First-principles data

| Crystal | Space group | Case | Theory | Remark | Result |
|---|---|---|---|---|---|
| Br/Al3Sc(111) adlayer system with atomic Br on the mixed Al/Sc termination | - | 1.16 nm² cell | optB88-vdW//rev-vdW-DF2 | not checked against measurements | mean formation energy per adsorbate at 0.9 per nm², against Br2(g) -2.34 eV; mean formation energy per adsorbate at 1.7 per nm², against Br2(g) -2.35 eV; mean formation energy per adsorbate at 3.4 per nm², against Br2(g) -2.30 eV; mean formation energy per adsorbate at 4.3 per nm², against Br2(g) -2.26 eV; mean formation energy per adsorbate at 5.2 per nm², against Br2(g) -2.24 eV; mean formation energy per adsorbate at 6.0 per nm², against Br2(g) -2.19 eV |
| the gas-phase dissociation MoH(CO)3⁻ → Mo(CO)3⁻ + H | - | - | ωB97M-V//ωB97X-D3(BJ) | not checked against measurements; unsure, as CCSD(T) disagrees | dissociation energy D_0 3.55 eV |
| gas-phase ligand-exchange reaction MoO2Cl2 + AlI3 → MoO2ClI + AlClI2 | - | - | r2SCAN-D4//ωB97X-D3(BJ) | not checked against measurements | H(products) − H(reactants) at 298 K -10.7 kJ mol⁻¹ |
| AsGa | - | O–O complex (O_As–O_As), charge +2, atom: As with 4 Ga at 2.44 to 2.56 Å, 3.8 Å from the defect | HSE06 ΔSCF on r2SCAN geometries | such values missed their lab check; one k-point can split like atoms by about 0.3 eV | ΔBE(As 3d) vs. defect-free bulk 0.47 eV |
| clean (0001) facet of Ru | - | reaction HfCl4 → HfCl3* + Cl* at a full inhibitor layer of pivalic acid (bound by tBuCOOH → C5H9O2* + ½ H2; 3.8 per nm²), 1.57 nm² cell, gas at 10 Pa | transition-state theory on rev-vdW-DF2//r2SCAN+rVV10 | not checked against measurements; from a constrained structure, not a true saddle; the top may be a constrained point on the way into the layer; with estimated vibrations | Arrhenius activation energy Ea with the adsorbed state as initial state, T = 250 °C 0.40 eV; log10[k(250 °C)/s⁻¹] for the adsorbed precursor state reacting 8.2; log10(k_rev/s⁻¹) at 250 °C 0.2; log10 of the reaction probability per impingement at T = 250 °C -5.6 |
| gas-phase dissociative ionization e⁻ + ReO(NMe2) → ReO + NMe2⁺ + 2 e⁻ | - | - | PBE0-D3(BJ)//ωB97X-D3(BJ) | not checked against measurements; a ground state's spin is unsure; lacks the spin-orbit correction; the ion is taken intact, though it has a lower isomer | thermochemical threshold at 0 K 12.63 eV |
| bare InP(110) following fluorine adsorption, 4.1 × 10¹⁴ cm⁻² F added | - | 1.47 nm² cell | r2SCAN+rVV10 | a rebuilt layer, which a real surface needn't reach | mean Bader charge of added F bonded to 1 P -0.82 e; average F–P bond length of added F bonded to 1 P 1.561 Å |
| dipolar dissociation (DD) channel e⁻ + TiCl3(OSiH3) → Cl⁻ + [TiCl2(OSiH3)]⁺ + e⁻ (gas phase) | - | - | r2SCAN-D4//ωB97X-D3(BJ) | not checked against measurements | thermochemical threshold at 0 K 8.72 eV |
| HF/TiO2(110) (rutile, 0.9 molecules nm⁻² adsorbed on the clean surface) | - | 1.15 nm² cell | r2SCAN+rVV10 | from a provisional projection; sensitive to the slab's thickness | mean ICOHP for F-Ti pairs where the added F binds to 1 Ti -6.00 eV; ICOBI bond index of the F–Ti bonds, averaged over added F with Ti coordination number 1 0.87 |
| initially bare Cu(100), after adsorbing 7.9 O per nm² | - | 1.01 nm² cell | r2SCAN+rVV10 | - | nbb,broken per simulation cell 0.0 |
| reaction RuO2I2⁺(g, rearranged) → RuOI2⁺(g) + O(g) | - | - | ωB97M-V//ωB97X-D3(BJ) | not checked against measurements | dissociation energy D_0 3.57 eV |
| reactant complex of the gas-phase oxidative addition Ru(CH3)Cp(CO) + SiH2Cl2 → RuH(SiHCl2)(CH3)Cp(CO) | - | singlet | r2SCAN-D4//ωB97X-D3(BJ) | not checked against measurements | 298 K enthalpy referenced to the isolated reactants -52.1 kJ mol⁻¹ |
| 6-layer stack of InSe in AbbA BccB AbbA BccB AbbA BccB stacking | - | sites lettered from the bottom, anions in capitals | rev-vdW-DF2 with spin-orbit coupling | not checked against measurements | fraction of the CBM state localized on layer 5 from the bottom 16 %; fraction of the CBM state localized on layer 6 from the bottom 14 % |
| Ir(110)/wz-Al0.67Sc0.33N(0001)/Ir(110) heterostructure under short-circuit conditions | - | 8 cation planes thick, ordered alloy with zigzag chains of the rarer cation, fcc Ir strained to fit the film, abrupt single-domain model, planes counted from the interface that the polarization points away from | r2SCAN+rVV10 | not checked against measurements | PDOS of cation plane 7 at the Fermi level 0.010 per eV per cation; PDOS of cation plane 8 at the Fermi level 0.042 per eV per cation |
| gaseous Ru(PhEt)(chd) | - | name: (1,3-cyclohexadiene)(ethylbenzene)ruthenium | ωB97M-V//ωB97X-D3(BJ) | the ion is at best metastable | C 2p component of the MO hosting the attached electron after geometry relaxation of the anion 73 %; Ru 4d component of the MO hosting the attached electron after geometry relaxation of the anion 13 %; contribution from outside the free atoms' occupied shells to the extra electron's orbital in the optimised anion 7 %; rms radius of the added electron's orbital at the anion equilibrium geometry 2.4 Å |
| SiH2 adsorbed on the bare (0001) facet of Co | - | coverage 1.19 per nm², intact | RPBE | - | closest bonding distance of adsorbate Si to surface Co 2.25 Å |
| a-InGaZnO4 at a low density of 5.53 g/cm³ | - | O atom (bonded to 3 In and 1 Zn; 3.91 Å from the defect) at an O vacancy (charge +2; the missing O was bonded to 2 In and 1 Ga; nearest metals In at 2.1 Å, In at 2.5 Å, Ga at 2.6 Å, Ga at 3.2 Å and Zn at 3.6 Å) | r2SCAN | such values missed their lab check; a learned potential made the glass; includes a lasting rearrangement of the glass | electric quadrupole coupling constant C_Q of the O-17 nucleus 2.24 MHz; EFG asymmetry parameter η 0.50 |
| O6Pb2TiZr | R3m | Ge replacing Pb, on the 3a site with 9 O neighbours at a mean 2.77 Å | DD-RSH-CAM | this charge state isn't settled | closest germanium–oxygen distance, charge state +2 1.78 Å; germanium displacement from the lattice site in the +2 charge state 1.60 Å; closest germanium–oxygen distance, charge state 0 1.92 Å; germanium displacement from the lattice site in the 0 charge state 0.52 Å |
| clean TiN (100) facet | - | reaction [C4H9S]* + Mo(cht)(CO)3 → [C4H9S]Mo(cht)(CO)2* + CO (Mo(cht)(CO)3 = tricarbonyl(cycloheptatriene)molybdenum) at a full inhibitor layer of butanethiol (bound by BuSH → C4H9S* + ½ H2; 5.6 per nm²), less one molecule per cell,, 1.78 nm² cell | r2SCAN+rVV10 | not checked against measurements; a higher saddle may lie on the way; from a constrained structure, not a true saddle; the reference layer relaxed to a lower form; the true top may be higher | apparent barrier (transition state vs. separated reactants) 2.37 eV; activation barrier relative to the adsorbed state 2.94 eV |
| W | Im-3m | isolated 1.11 nm thick (100) slab, 7 atomic layers | RPBE on rescaled r2SCAN geometries | this method missed its lab check on elements' work functions; the relaxation wasn't fully converged | WF 3.94 eV |
| bixbyite In2O3 | Ia-3 | Zn on In's site next to interstitial H, charge +1, spin 1/2, on the In site with 6 O at a mean 2.19 Å, about C1 symmetry, nucleus: O with 4 In at 2.14 to 2.29 Å, 2.66 Å from the atom with the most spin | r2SCAN on HSE06 geometries | - | quadrupolar coupling constant χ of oxygen-17 -1.45 MHz; N↑ − N↓ in the atom's Voronoi cell 0.125 electrons |
| a free-standing (100) film of 3 cation layers cut from polar orthorhombic (Pca21) HfO2 | - | polar axis c, bare | r2SCAN+rVV10 | not checked against measurements; it may have no barrier to the lower form; only metastable | effective coordination number in cation layer 1 from the surface, averaged over both faces 4.9; effective coordination number in cation layer 2 from the surface, averaged over both faces 6.8 |
| OH-terminated amorphous SiO2 (4.1 OH nm⁻²) | - | reaction O-[C5H15N2Si]* + MoCl5 → O-MoCl4* + [C5H15N2Si]Cl at a full inhibitor layer of tris(dimethylamino)(methyl)silane (bound by SiMe(NMe2)3 + H* → SiC5H15N2* + C2H7N; 1.4 per nm²), 1.45 nm² cell | r2SCAN+rVV10 | not checked against measurements; one patch of a glass that a learned potential made; the adsorbed precursor is ionized, so this holds only at about one per cell; the slab has a lower form | activation barrier relative to the adsorbed state 1.92 eV |
| clean (110) facet of Mo | - | reaction Mo(NMe2)4 → Mo(NMe2)3* + NMe2* (Mo(NMe2)4 = tetrakis(dimethylamido)molybdenum) at a full inhibitor layer of acetylacetone (enol) (bound by Hacac → C5H7O2* + ½ H2; 3.3 per nm²), less one molecule per cell,, 1.54 nm² cell, gas at 10 Pa | transition-state theory on optB88-vdW//r2SCAN+rVV10 | not checked against measurements; a structure isn't fully relaxed; from a constrained structure, not a true saddle; with estimated vibrations | log10[k(250 °C)/s⁻¹] for the adsorbed precursor state reacting -7.8 |
| NNb2 | P-31m | vacancy-mediated migration of Si, on Nb's site, paired with a vacancy of Nb | RPBE on r2SCAN geometries | not checked against measurements | solute–vacancy binding enthalpy at 0 K (positive when the pair is bound) 0.83 eV |
| AlN(0001), with NH2 on three in four of the top Al atoms and NH3 on the rest | - | C atom (in C2H3O2, which has no bond to the surface; bonded to 3 H and C) of reacted acetic acid (split into C2H3O2 (with no bond to the surface) and H (on N)), coverage 1.00 per nm² | HSE06 ΔSCF on r2SCAN+rVV10 geometries | not checked against measurements; the slab has an unscreened polarization field; other products may be lower | chemical shift ΔEb of the carbon 1s binding energy relative to carbon bonded to 3 hydrogen atoms and to carbon in AcOH vapour -2.83 eV |
| α-NbPt3 | - | r2SCAN structure, axes a < c < b | PBEsol + Boltzmann transport with a constant relaxation time | the same calculation in r2SCAN missed its lab check on Hall coefficients for a constant mean free path; so anisotropic that a polycrystal's value can lie far from the mean | ordinary RH at 295 K (H ∥ a, low-field limit, negative if electron-like) 7.20 ×10⁻¹⁰ m³/C; 295 K ordinary Hall coeff. (low field, B along b, − for electrons, + for holes) 6.27 ×10⁻¹⁰ m³/C; ordinary weak-field Hall coefficient at 295 K with the field along the c axis (negative for electron-like carriers) 3.69 ×10⁻¹⁰ m³/C; ordinary Hall coefficient R0 in the weak-field limit at 295 K, averaged over directions (negative for electron-like carriers) 5.72 ×10⁻¹⁰ m³/C |
| gaseous Ir(acac)3 | - | acac: acetylacetonato | PBE0-D3(BJ) | - | d(Ir-O), centre to ligand 2.001 Å; intrinsic atomic orbital charge on the central Ir 1.28 e; Bader charge of the central Ir atom 1.66 e |
| elementary step cyclo[CH(SiI)CHCHCHCH]* → cyclo[CH(Si)CHCHCHCH]* + I* on the Co/Si-terminated CoSi(100) surface | - | - | r2SCAN+rVV10//rev-vdW-DF2 | not checked against measurements; the slab's lower magnetic state isn't used | reaction energy E_rxn, non-interacting separate adsorbates 0.34 eV |
| homoatomic Ir adatoms on the iridium (111) surface | - | 1.03 nm² cell | optB88-vdW//rev-vdW-DF2 | not checked against measurements; lies above a mixture of thinner and denser layers in rev-vdW-DF2 | mean energy of formation per adsorbate from Ir(s) at 3.9 per nm² 1.03 eV; mean energy of formation per adsorbate from Ir(s) at 5.8 per nm² 0.86 eV; mean energy of formation per adsorbate from Ir(s) at 7.8 per nm² 0.63 eV; mean energy of formation per adsorbate from Ir(s) at 9.7 per nm² 0.49 eV; mean energy of formation per adsorbate from Ir(s) at 11.6 per nm² 0.32 eV; mean energy of formation per adsorbate from Ir(s) at 13.6 per nm² 0.17 eV |
| splitting of chemisorbed SiHI3 into adsorbed SiHI2 and an iodine adatom on Si-terminated NiSi2(111) | - | - | harmonic transition-state theory on rev-vdW-DF2 | this method missed its lab check on barriers; the saddle is mainly another motion than the bond's breaking | lg(k_fwd/s⁻¹) at 200 °C 9.9; lg(k_fwd/s⁻¹) at 300 °C 10.4; lg(k_fwd/s⁻¹) at 400 °C 10.8; base-10 logarithm of the per-site reverse rate constant in s⁻¹ at 300 °C and unit coverages 0.1; log10 of the probability of reaction per surface impingement from the gas at 300 °C -1.3 |
| near-interface O vacancy in the nitrided SiO2/4H-SiC system on the polar (0001) and (000-1) faces | - | 4.6 Å into the amorphous SiO2 from interface 1, the Si face, (0001), of 4H-SiC against nitrided SiO2, at a site bonded to 2 Si | HISS | one site in one model; shallow levels aren't counted | favored charge state with the Fermi energy at the 4H-SiC VBM 2 e; thermodynamically stable charge state with the Fermi level at the 4H-SiC CBM 0.00 e |